Simulation summary

[DFT (PBE)] rhombohedral PbIBr (R-3): density = 3.66 g/cm³, energy above competing phases = 13 meV/atom, cohesive energy = 2.67 eV/atom
[r2SCAN+rVV10] orthorhombic Y(OH)F2·H2O (Pnma): density = 3.76 g/cm³